* InAlNbTe5 [P2_1]: r²SCAN+rVV10 (remark: the magnetic order is undecided) magnetic moment 0.12 μB/atom
* InGeSb [P3m1]: r²SCAN+rVV10 magnetic moment 0.00 μB/atom
* Sn3SiO5 [P-6]: r²SCAN+rVV10 magnetic moment 0.00 μB/atom
* Ca3Pb2Sn4 [Cmmm]: r²SCAN+rVV10 magnetic moment 0.00 μB/atom
* CoGaNbS4 [P2/m]: r²SCAN+rVV10 magnetic moment 0.02 μB/atom
* HfNbMn3Al [P6_3mc]: DFT (r2SCAN) magnetic moment 0.00 μB/atom
* ScSb3S6 [P4/mmm]: r²SCAN+rVV10 magnetic moment 0.00 μB/atom
* Y2Mn2O5 [Cmcm]: r²SCAN+U magnetic moment 0.00 μB/atom
* Co2PtCu2 [P4/mmm]: DFT (r2SCAN) (remark: the magnetic order is undecided) magnetic moment 0.81 μB/atom
* Cs2AgAu [Fm-3m]: DFT (r2SCAN) magnetic moment 0.00 μB/atom
* KNa2Sb [Fm-3m]: HSEsol magnetic moment 0.00 μB/atom
* Fe2TaSn [Fm-3m]: DFT (r2SCAN) magnetic moment 0.00 μB/atom
* Cu3InO3 [I4_132]: DFT (r2SCAN) magnetic moment 0.00 μB/atom
* CuCo3O4 [C2]: r²SCAN+U magnetic moment 0.00 μB/atom
* Hf3Tc4Zn [Im-3m]: DFT (r2SCAN) magnetic moment 0.00 μB/atom
* Y4Sc6Zr4Rh9B22 [P6/mmm]: DFT (r2SCAN) magnetic moment 0.00 μB/atom
* LaTaCuSi [Pmma]: DFT (r2SCAN) magnetic moment 0.00 μB/atom
* Cu2NiWS6 [P21]: r²SCAN+rVV10 magnetic moment 0.00 μB/atom
* Ni3Mo8N12 [P-31m]: DFT (r2SCAN) (remark: the magnetic order is undecided) magnetic moment 0.08 μB/atom
* YAuO2 [R-3m]: DFT (r2SCAN) magnetic moment 0.00 μB/atom
* Ti2TaB6 [P6/mmm]: DFT (r2SCAN) magnetic moment 0.00 μB/atom
* Rb3Li2I5 [Pnma]: DFT (r2SCAN) magnetic moment 0.00 μB/atom
* Ag2HgGeTe4 [P-42c]: r²SCAN+rVV10 magnetic moment 0.00 μB/atom
* SrMn(CO3)2 [R-3c]: r²SCAN+U magnetic moment 0.00 μB/atom
* Fe2HfSe4 [P-1]: r²SCAN+rVV10 magnetic moment 0.04 μB/atom
* LiHg6Os7O24 [P-1]: r²SCAN+rVV10 (remark: the magnetic order is undecided) magnetic moment 0.03 μB/atom
* Sn3VO5 [P2_1/c]: DFT (r2SCAN) magnetic moment 0.00 μB/atom
* BeGa2SiN4 [C2221]: DFT (r2SCAN) magnetic moment 0.00 μB/atom
* Cu2NbO3 [Pc]: DFT (r2SCAN) (remark: the magnetic order is undecided) magnetic moment 0.05 μB/atom
* GeRu2O7 [Pnma]: r²SCAN+rVV10 magnetic moment 0.00 μB/atom
* TiTa4Se6S2 [P6_3/mmc]: r²SCAN+rVV10 (remark: the magnetic order is undecided) magnetic moment 0.06 μB/atom
* Ge2WO5 [P2_1]: DFT (r2SCAN) magnetic moment 0.00 μB/atom